Computed values

Ba7B16O31 (space group C2, No. 5) | DFT-r2SCAN | ε_s: 6.4
Cs2CeS3 (space group Cmc2_1, No. 36) | r2SCAN+rVV10 | density: 3.77 g cm⁻³ | decomposition energy (negative if stable): 63 meV atom⁻¹ | cohesive energy: 4.27 eV per atom
LaSi3N5 (space group P2_12_12_1, No. 19) | DFT-r2SCAN | average volume per atom: 11.9 Å^3/atom
La2H5 (space group P4/mmm, No. 123) | DFT-r2SCAN | heat of formation: -0.71 eV per atom
KAcO2 (space group R-3m) | DFT-r2SCAN | magnetic moment: 0.00 Bohr magnetons per atom
Y2MgCBr4 (space group P-3m1, No. 164) | r2SCAN+rVV10 | density: 4.50 g cm⁻³ | decomposition energy (negative if stable): 2 meV atom⁻¹ | cohesive energy: 4.63 eV per atom
SrPtAl2Si (space group I4mm, No. 107) | DFT-PBEsol | electron-phonon resistivity at 300 K along the direction of highest conductivity: 15.49 μΩ·cm | ρ_max/ρ_min over crystal directions: 1.45 | electron-phonon resistivity at 77 K in the Ziman approximation: 2.24 μΩ·cm | phonon-limited temperature coefficient of resistivity α (300 K): 0.38 % per K | τ_Drude(300 K): 12.3 fs | unscreened plasma energy ħω_p calculated with the PBEsol functional: 4.80 eV
Rh3Pb2S2 (space group R-3m) | PBEsol with the coupling to phonons | Sommerfeld coefficient: 11.61 mJ/(mol K²)